Computed values

With r2SCAN meta-GGA, we obtain for YNiAl2 (space group Cmcm) (axes a < c < b) an a-axis lattice constant of 4.030 Å, a unit cell dimension b of 10.290 Å and a lattice parameter c of 6.843 Å. With PBE0-D3(BJ)/SMD//B3LYP-D4, we obtain for the aqueous reaction HF + H16O2Si10 (SMILES O[Si]1(O)[SiH]2[SiH2][SiH]3[SiH2][SiH]([SiH2]2)[SiH2][SiH]1[SiH2]3) → H17FO2Si10 (SMILES O[Si](O)(F)[SiH]1[SiH2][SiH]2[SiH2][SiH2][SiH2][SiH]([SiH2]2)[SiH2]1) (undissociated solutes at 1 mol L⁻¹ in pure water, no explicit solvent molecules) (remark: checked against only a few measurements; the continuum hydrates HF too weakly) a Gibbs free energy of reaction at 25 °C of -87.9 kJ mol⁻¹. With rev-vdW-DF2//r2SCAN+rVV10, we obtain for HBr adsorbed on bare hexagonal La2O3(0001) (coverage 0.83 per nm², intact) (remark: not checked against measurements; at best metastable, as a reacted form is lower in r2SCAN+rVV10) an energy of adsorption, negative when adsorption is favorable of -0.27 eV. With harmonic transition-state theory on r2SCAN+rVV10//rev-vdW-DF2, we obtain for PH2* → PH* + H* on Mo(110) (remark: the same calculation in rev-vdW-DF2 missed its lab check on barriers) a log10 k_f(200 °C) in s⁻¹ of 13.0, a log10 k_f(300 °C) in s⁻¹ of 13.1, a log10 k_f(400 °C) in s⁻¹ of 13.1 and a log10 k_b (s⁻¹ per site, unit coverages) at 300 °C of 2.9. With DD-r2SCAN, we obtain for interstitial gold in diamond cubic elemental silicon (space group Fd-3m, cubic) (net magnetization 1 μB (q = 0), 0 μB (q = -1), metastable geometry for q = -1) (remark: one charge is never the lowest (negative U)) an acceptor level (0/−) above E_v of 1.07 eV and an acceptor level (0/−) below E_c of 0.08 eV. With LAK on r2SCAN geometries, we obtain for an O atom (neighbours Ga at 1.89 Å (which has 3 O), Ga at 1.91 Å (5 O), Ga at 2.22 Å (5 O), Ga at 2.32 Å (5 O); 3.08 Å from the defect) at an O vacancy holding one H (charge 0; as H on metal; the missing O was bonded to 3 Ga; nearest metals Ga at 1.7 Å, Ga at 1.8 Å, Ga at 2.1 Å, Ga at 3.4 Å and Ga at 3.4 Å) in Ga2O3 (amorphous) (remark: a learned potential made the glass; this form is never the stable one in HSE06) a s-like net spin within the atom's PAW radius of 0.005 electrons and a p-projected spin density integrated over the atomic PAW sphere of 0.072 electrons. Calculations on pentakis(dimethylamido)tantalum adsorbed on a full inhibitor layer of acetic acid (bound by AcOH + OH* → C2H3O2* + H2O; 3.4 per nm²), less one molecule per cell, on amorphous SiO2 with 4.1 OH/nm² (cell footprint 1.45 nm²) with optB88-vdW//r2SCAN+rVV10 (remark: not checked against measurements; one patch of a glass that a learned potential made; the slab has a lower form) yield a molecular adsorption energy, E(surface + molecule) − E(surface) − E(molecule) of -1.13 eV. With PBE0-D3(BJ)//ωB97X-D3(BJ), we obtain for the gas-phase dissociation MoCl(NCMe)2 → Mo(NCMe)2 + Cl (NCMe: acetonitrile) (remark: not checked against measurements) an energy required to break the bond at T = 0 K of 4.60 eV. Calculations on the aqueous cleavage of the Si-O bond of Si(OH)-O at a bridgehead of the cage Si(OSiH2O)3SiH (a cluster model of SiO2) by acid hydrolysis with H3O⁺ (3 further explicit waters, etchant at 1 mol/L, associative path) with LC-ωPBE-D3(BJ)/SMD//B3LYP-D4 (remark: this method missed its lab check; probably too high, as the hydronium must stay beside the bond) yield a G(reactant complex) − G(separated reactants) at 25 °C of 41.3 kJ mol⁻¹, a G(TS1) − G(separated reactants) for Si–O bond formation with H transfer at 25 °C of 87.2 kJ mol⁻¹, a G_rel of the 1st intermediate (adduct, T = 25 °C, referenced to separated reactants) of 82.2 kJ mol⁻¹, a Gibbs energy ΔG of transition state 2 (transfer of hydrogen) relative to the infinitely separated reactants at 25 °C of 87.3 kJ mol⁻¹, a relative Gibbs energy of the adduct INT2 (25 °C, separated reactants as zero) of 79.7 kJ mol⁻¹ and a Gibbs energy of the third activated complex (breaking of the Si-O bond and transfer of H) minus that of the separated reactants at 25 °C of 88.9 kJ mol⁻¹. With RPBE//rev-vdW-DF2, we obtain for NH3* + O* → NH2* + OH* on Si-terminated C54-TiSi2(111) (remark: not checked against measurements) an energy change of the surface reaction, each species adsorbed on its own of 0.22 eV. Calculations on the gas-phase ion-pair formation e⁻ + tBuBr → CH3CBr(CH2)CH3⁺ (rearranged) + H⁻ + e⁻ (parent molecule: tert-butyl bromide) with r2SCAN-D4//ωB97X-D3(BJ) (remark: not checked against measurements) yield a thermochemical threshold E_th(0 K) of 10.26 eV. With r2SCAN meta-GGA, we obtain for an O vacancy in a stack of amorphous HfO2 between TiN(001) electrodes with 5.2 more O per nm² (8.0 Å from the electrode's outer plane at interface 2, in the amorphous HfO2, at a site bonded to 4 Hf, 8.6×10¹³ per cm²) (remark: one site in one model; only metastable here; includes a wider rearrangement of the stack; not checked against measurements) a formation energy at the metal gate Fermi level, chemical potential from O2 molecules of 5.01 eV, a ΔE_scav for this O taking an inner N site of the electrode, with the N displaced towards or into the interface, negative if favorable of 5.49 eV and a ΔE for O transfer from this site to the nearest interface (negative = exothermic) of 3.34 eV.